First-principles data

crystal  case  functional  remark  result
m-hafnium oxide  interstitial Ni, charge +3, spin 1/2, about C1 symmetry, nucleus: O with 1 Ni at 1.83 Å and 3 Hf at 2.18 to 2.28 Å, 1.83 Å from the atom with the most spin  HSE  -  ¹⁷O isotropic hyperfine coupling constant -4.61 MHz; A_dip(¹⁷O) (A∥ = A_iso + 2A_dip) 3.76 MHz; quadrupolar coupling constant χ of oxygen-17 -6.33 MHz; quadrupolar asymmetry parameter η_Q 0.55; integrated spin magnetization in the atom's Voronoi volume -0.026 electrons; site-projected net spin of p character (PAW sphere) -0.024 electrons
low quartz (silica)  complex formed by interstitial H and interstitial F, charge +1, spin 1/2, about C1 symmetry, nucleus: O with 2 Si at 1.62 Å, 2.86 Å from the atom with the most spin  DD-PBE0 on HSE06 geometries  HSE06, which gave the structure, may spread the hole too far  ¹⁷O isotropic hyperfine coupling constant -4.17 MHz; A_dip(¹⁷O) (A∥ = A_iso + 2A_dip) -2.13 MHz; quadrupolar coupling constant χ of oxygen-17 -5.50 MHz; integrated spin magnetization in the atom's Voronoi volume 0.010 electrons